Calculated properties

Crystal, Space group, Case, Theory, Remark, Result
W₂C, "P-31m, #162", "Ni impurity, rich limits from the elemental reference phases or the onset of spontaneous vacancy formation, neglecting secondary compound phases", r²SCAN, this method missed its lab check, "equilibrium activation energy of diffusion by W vacancies, from its most stable site (W-rich) 3.95 eV; equilibrium activation energy of diffusion by W vacancies, from its most stable site (C-rich) 3.91 eV"
WC, "P-6m2, #187", "Mg impurity, rich limits from the elemental reference phases or the onset of spontaneous vacancy formation, neglecting secondary compound phases", r²SCAN, this method missed its lab check; may not be converged with the cell's size; this route is in doubt, "equilibrium activation energy of diffusion by W vacancies, from its most stable site (W-rich) 9.30 eV; equilibrium activation energy of diffusion by W vacancies, from its most stable site (C-rich) 8.84 eV"
WSi₂, "I4/mmm, #139", "Mo impurity, rich limits from the elemental reference phases or the onset of spontaneous vacancy formation, neglecting secondary compound phases", r²SCAN, this method missed its lab check; may not be converged with the cell's size; this route is in doubt, "equilibrium activation energy of diffusion by W vacancies, from its most stable site (W-rich) 10.42 eV; equilibrium activation energy of diffusion by W vacancies, from its most stable site (Si-rich) 9.49 eV"